When Hf1 O4 Zr1 (#11) (sheared by +4.5% between the [100] and [010] axes) is calculated with DFT-PBE, the ΔE vs. the undeformed cell is 3.972 meV atom⁻¹ and the shear stress is 2.432 GPa.
When 2H-SiC (P63mc) (-1.5% biaxial strain in the (0001) plane) is calculated with PET-OMat-S (machine-learned potential), the ΔE vs. the undeformed cell is 8.981 meV atom⁻¹ and the avg. in-plane stress (+ = tension) is -9.394 GPa.
We ran PBE+U on Ge1 O4 Ti1 (#65) (biaxially strained by +2% in the (100) plane) and found that its ΔE vs. the undeformed cell is 12.91 meV atom⁻¹ and its avg. in-plane stress (+ = tension) is 9.388 GPa.
We ran SevenNet-0 (machine-learned potential) on Li2 O6 Sb1 Ta1 (#146) (biaxially strained by +1.2% in the (11-20) plane) and found that its ΔE vs. the undeformed cell is 2.704 meV atom⁻¹ and its avg. in-plane stress (+ = tension) is 3.297 GPa.
When Ge2 Hf1 O8 Si1 (#47) (+0.5% uniaxial strain parallel to [001]) is calculated with SevenNet-0 (machine-learned potential), the ΔE vs. the undeformed cell is 0.326 meV atom⁻¹ and the σ (uniaxial, tension positive) is 2.066 GPa.
We ran MACE-MPA-0+D3(BJ) (machine-learned potential) on HfPtS2Se2 (P3m1) (+1% uniaxial strain along [1-100]) and found that its ΔE vs. the undeformed cell is 0.734 meV atom⁻¹ and its σ (uniaxial, tension positive) is 1.095 GPa.
We ran DFT-PBE on wurtzite BeTe (#186) (biaxially strained by -2.4% in the (0001) plane) and found that its ΔE vs. the undeformed cell is 12.22 meV atom⁻¹ and its avg. in-plane stress (+ = tension) is -3.714 GPa.
When F8 Mn1 Ni3 (#10) (biaxially strained by -1.6% in the (001) plane) is calculated with PET-OMat-S (machine-learned potential), the ΔE vs. the undeformed cell is 2.240 meV atom⁻¹ and the avg. in-plane stress (+ = tension) is -1.830 GPa.
When Au1 Co1 Se4 (#14) (biaxially strained by -1% in the (001) plane) is calculated with PET-MAD-S 1.6 (machine-learned potential), the ΔE vs. the undeformed cell is 1.837 meV atom⁻¹ and the avg. in-plane stress (+ = tension) is -1.514 GPa.
We ran MACE-MPA-0+D3(BJ) (machine-learned potential) on S5 Se3 Sn4 (#156) (biaxially strained by -4.5% in the (0001) plane) and found that its ΔE vs. the undeformed cell is 51.52 meV atom⁻¹ and its avg. in-plane stress (+ = tension) is -8.411 GPa.
We ran PET-OMat-S (machine-learned potential) on Au1 Cu2 Ni3 Sn2 (#6) (biaxially strained by -2.4% in the (001) plane) and found that its ΔE vs. the undeformed cell is 4.479 meV atom⁻¹ and its avg. in-plane stress (+ = tension) is -1.388 GPa.
When Al4 Mg1 O8 Zn1 (#8) (biaxially strained by +1.5% in the (001) plane) is calculated with DFT-r2SCAN, the ΔE vs. the undeformed cell is 3.747 meV atom⁻¹ and the avg. in-plane stress (+ = tension) is 4.343 GPa.